Calculated properties

## the gas-phase dissociation RuS3⁻ → RuS2⁻ + S
ωB97M-V//ωB97X-D3(BJ) results
remark: not checked against measurements; unsure, as CCSD(T) disagrees; the double hybrid and the other functionals disagree; a ground state's spin is unsure
energy of dissociation at 0 K: 4.09 eV

## SiClN(CH3)2 adsorbed on Co/Si-terminated CoSi(100)
rev-vdW-DF2 results
net Bader charge of the adsorbate: -0.10 e
work function shift on adsorption at 1 adsorbate per 1.17 nm²: -0.54 eV
highest harmonic vibrational frequency of the adsorbate: 3025 cm^-1

## the reaction AlH(CH3)F* → AlH(CH3)* + F* on Al/Ir-terminated IrAl(110)
optB88-vdW//rev-vdW-DF2 results
remark: the same calculation in rev-vdW-DF2 missed its lab check; a bond is so stretched that an adsorbate may be little more than its pieces; the saddle has no imaginary mode on a rigid slab
activation energy from the adsorbed reactant: 1.12 eV

## (-111)-oriented monoclinic HfO2 after surface hydroxylation (2.3 × 10¹⁴ terminal and 2.3 × 10¹⁴ bridging OH groups/cm²), C atom (in C6H18HfN3O3; bonded to 3 H and N; one of 5 alike) of the adsorbed product of the step O-Hf(NMe2)3* + O3 → O-Hf(NMe2)2(NMeCH2-OOOH)* (earlier: Hf(NMe2)4 binds at O-H and loses NMe2 as HNMe2), θ = 0.76 nm⁻²
HSE06 ΔSCF on r²SCAN+rVV10 geometries results
remark: its lab check passed, but had no case like this; the product may have lower forms
BE(C 1s) relative to E_vac of the surface prior to adsorption (single-line experimental calibration): 290.27 eV

## gas-phase dissociation Rh(MeCp)⁻ → Rh + MeCp⁻
ωB97M-V//ωB97X-D3(BJ) results
remark: not checked against measurements; a ground state's spin is unsure; an atom's spin-orbit lowering may be too small
energy of dissociation at 0 K: 2.09 eV

## gas-phase dissociative electron attachment e⁻ + Ga(vinyl)3 → Ga(vinyl)2 + C2H3⁻
B2GP-PLYP-D3(BJ)//ωB97X-D3(BJ) results
remark: not checked against measurements
0 K thermochemical threshold energy: 3.06 eV

## amorphous Ga-Zn-O with Ga:Zn = 2:1, O atom (neighbours Ga at 1.82 Å (which has 4 O), Ga at 1.89 Å (3 O), Zn at 1.99 Å (4 O); 2.87 Å from the defect) at an O vacancy holding one H (charge 0; as H on metal; the missing O was bonded to 2 Ga and 1 Zn; nearest metals Ga at 1.8 Å, Ga at 2.1 Å, Zn at 2.4 Å, Ga at 3.6 Å and Ga at 3.6 Å)
HSE06 on r²SCAN geometries results
remark: not checked against measurements; a learned potential made the glass; it may ionize in a larger cell; this form is never the stable one in HSE06
¹⁷O isotropic hfcc: -129 MHz
smallest-magnitude principal value of the ¹⁷O hyperfine tensor: -121 MHz
¹⁷O HFC tensor principal value of intermediate magnitude: -121 MHz
principal value of A(¹⁷O) with the largest magnitude: -144 MHz

## RP Ba3Hf2O7, (001) film at +2% biaxial strain, space group Cmcm, the ideal Ruddlesden-Popper cell's axes a ≤ b
LDA results
remark: the same calculation in r2SCAN+rVV10 missed its lab check; functionals give different space groups; r2SCAN+rVV10 missed a lab check of how strain shifts anatase's soft mode
soft-mode frequency ωs in the a direction: 77 cm^-1
soft TO mode frequency for E ∥ b: 77 cm^-1
soft-mode frequency along the c axis: 122 cm^-1
ratio of the soft-mode dielectric strength to the ionic permittivity along a: 0.47
ratio of the soft-mode dielectric strength to the ionic permittivity along b: 0.47
soft-mode fraction of the ionic dielectric constant along c: 0.25

## methylated a-SiO2 (SiOCH model) with 2.8 Si-CH3 and 1.4 OH per nm², reaction PhSH → SPh* + H* (by S-H scission, opening one of the surface's Si-O bonds; PhSH = benzenethiol), lateral cell area: 1.45 nm²
r²SCAN+rVV10 results
remark: one patch of a glass that a learned potential made; the saddle may be that of another motion; the slab may have a lower form
q_Bader of the reacting Si atom at the transition state: 3.24 e
q_Bader of the reacting O atom at the transition state: -1.53 e
q_Bader of the reacting S atom at the transition state: -0.59 e
q_Bader of the reacting H atom at the transition state: 0.65 e

## an isolated pair of neutral Sb and Ta atoms, lowest electronic state found, relative to the separate atoms
scalar-relativistic ωB97M-V results
remark: not checked against measurements; lacks spin-orbit coupling, which matters here
E_int at R = 1.1 Å: 187.0 eV
E_int at R = 1.2 Å: 123.6 eV
E_int at R = 1.3 Å: 81.79 eV
E_int at R = 1.4 Å: 54.06 eV
E_int at R = 1.5 Å: 35.84 eV
E_int at R = 1.6 Å: 23.69 eV

## amorphous Si3N4 with surface densities of 4.3 NH2 and 4.3 NH per nm², reaction [C2F3O2]* + Hf(NMe2)4 → NMe2* + [C2F3O2]Hf(NMe2)3 (Hf(NMe2)4 = tetrakis(dimethylamido)hafnium) at a full inhibitor layer of CF3COOH (bound by CF3COOH + NH2* → C2O2F3* + NH3; 3.4 per nm²), lateral cell area: 1.16 nm²
rev-vdW-DF2//r²SCAN+rVV10 results
remark: not checked against measurements; an unconfirmed saddle; its edge-sharing tetrahedra may be unusually reactive; one patch of a glass that a learned potential made; the slab has a lower form
ΔE‡ relative to the separated reactants: 2.12 eV
activation energy Ea referenced to the adsorbed state: 2.74 eV

## O* adlayer on C54-TiSi2(131) (Si/Ti termination, a < b < c), simulation cell of 1.11 nm² in the surface plane
harmonic free energies on r²SCAN+rVV10//rev-vdW-DF2 results
remark: not checked against measurements; rough, and ignores reactions; a lower bound, as no denser layer was counted
thermodynamic equilibrium coverage (T = 200 °C, p = 10 Pa O2): 16.3 per nm²
thermodynamic equilibrium coverage (T = 300 °C, p = 10 Pa O2): 16.3 per nm²
thermodynamic equilibrium coverage (T = 400 °C, p = 10 Pa O2): 16.3 per nm²

## metathesis reaction NbF5 + SiH2Cl2 → NbClF4 + SiH2ClF in the gas phase
transition-state theory with Eckart tunneling on ωB97M-V//ωB97X-D3(BJ) results
remark: not checked against measurements
log10 of the reaction efficiency k/k_coll at 100 °C in the high-pressure limit: -10.9
log10 of the reaction efficiency k/k_coll at 200 °C in the high-pressure limit: -9.7
log10 of the reaction efficiency k/k_coll at 300 °C in the high-pressure limit: -8.9
log10 of the reaction efficiency k/k_coll at 400 °C in the high-pressure limit: -8.3

## a-InGaZnO4 (cooling rate 3 K/ps), O atom (bonded to 2 In, 1 Ga and 1 Zn; 3.98 Å from the defect) at interstitial H (charge -1; as a hydroxyl; nearest metals Zn at 2.4 Å, Ga at 2.5 Å, In at 2.6 Å, In at 2.7 Å and Zn at 3.0 Å)
HSE06 on r²SCAN geometries results
remark: such values missed their lab check; a learned potential made the glass; it may ionize in a larger cell; metals trap two of the electrons, and in HSE06 such forms are almost never as stable as charge +1; includes a lasting rearrangement of the glass
oxygen-17 quadrupolar coupling C_Q: 2.83 MHz

## the first transition state in the aqueous oxidation of the Ge-Ge bond of Ge(GeH3)F2-GeH3 (a cluster model of germanium) by peracetic acid, 3 further explicit waters, etchant at 1 mol/L, multistep oxidation; at this point: Ge-O forms and H transfer
ωB97M-V/SMD//B3LYP-D4 results
Ge-Ge WBO (bond to leaving group): 0.93
net atomic charge of the germanium centre from intrinsic atomic orbitals: 0.98 e
partial charge on the leaving germanium from intrinsic atomic orbital analysis: 0.28 e
Wiberg bond order of the Ge–O bond being formed: 0.27

## 7-cation-layer α-Ga2O3(01-12) slab (corundum, R-3c) in vacuum, clean slab, indexed to a 5.0 × 5.0 × 13.4 Å bulk cell
r²SCAN+rVV10 results
remark: not checked against measurements
cation Bader charge averaged over cation layer 1 (layer 1 at the face with the higher vacuum level): 1.86 e
cation Bader charge averaged over cation layer 2 (layer 1 at the face with the higher vacuum level): 1.97 e
cation Bader charge averaged over cation layer 3 (layer 1 at the face with the higher vacuum level): 1.97 e
cation Bader charge averaged over cation layer 4 (layer 1 at the face with the higher vacuum level): 1.98 e
cation Bader charge averaged over cation layer 5 (layer 1 at the face with the higher vacuum level): 1.98 e
cation Bader charge averaged over cation layer 6 (layer 1 at the face with the higher vacuum level): 1.96 e